Within r2SCAN+rVV10, a 2-atom Ru cluster on TiN(111), with a full layer of O in the places of the next N, and H on one O in three (unreacted on the surface) (remark: this method missed its lab check; rests on an intact structure that is metastable against reacting with the surface; an idealized termination) is found to have an energy of the heaped or upright form less the flat-lying form of 0.29 eV.